When the (20-1) surface of Fe₄Ga₂O₉ (space group Cc) is calculated with r²SCAN+U, the anion-site hydrogen adsorption energy ΔE_ads is -0.87 eV.

When the (010) surface of Li₂CuW₂O₈ (space group P-1) (on: anion) is calculated with r²SCAN+U, the anion-site hydrogen adsorption energy ΔE_ads is -1.26 eV.

When the (0001) surface of V₂Mo₂O₁₁ (space group R-3m) is calculated with r²SCAN+U, the anion-site hydrogen adsorption energy ΔE_ads is -1.04 eV.

We ran DFT (r2SCAN) on the (0001) surface of Sc₄Ti₃O₁₂ (space group R-3) (on: anion) and found that its anion-site hydrogen adsorption energy ΔE_ads is 0.67 eV.